Crystal	Space group	System	experiment	Functional	Remark	Enthalpy of formation [eV per atom]
CdSnO₂	I4mm, no. 107	-	-	SevenNet-0+D3(BJ) (machine-learned potential)	-	-1.19
RbCdF₃ (rubidium cadmium fluoride)	Pm-3m, no. 221	-	-	SevenNet-0 (machine-learned potential)	-	-2.44
GaAl2N3	Cm	Cm order with 39% unlike pairs	-	PET-OMat-S (machine-learned potential)	-	-1.15
HfTaNbC3	P3m1	-	-	MACE-MPA-0 (machine-learned potential)	-	-0.77
Bi2Se3	R-3m	-	formation enthalpy -33.5 kcal/mol (298 K, high-temperature calorimetry)	PET-OMat-S (machine-learned potential)	-	0.08
Cd2SbNbAs4	Pmm2	-	-	PET-OMAD-S+D3(BJ) (machine-learned potential)	-	0.21
MgZnTe2	R-3m	-	-	DFT-PBE	doubtful: it includes the strain energy of another functional's geometry	-0.45
Sn₂SbBr	P-6m2, no. 187	-	-	PET-OMAD-S (machine-learned potential)	-	-0.27
Y₃Sc₂AlN₆	P3m1, no. 156	P3m1-ordered, unlike-pair fraction 7%	-	PET-MAD-S 1.6 (machine-learned potential)	-	-1.85
ScInO3	R3c	-	-	DFT-PBEsol	-	-2.62
Pb₂SSe	P4/mmm, no. 123	-	-	DFT-PBE	-	-0.55
KCaZrBiO6	F-43m	-	-	DFT-PBEsol	-	-2.24